Simulation summary

Sn₄As (No. 139), using the Bi₄As cell parameters; PBE; average Sn-site bond length (first coordination sphere): 3.474 Å
Sn₄BNS₂ (No. 164); PBEsol (remark: doubtful: the result may have an error that comes from the set-up or the analysis); average Sn-site bond length (first coordination sphere): 2.610 Å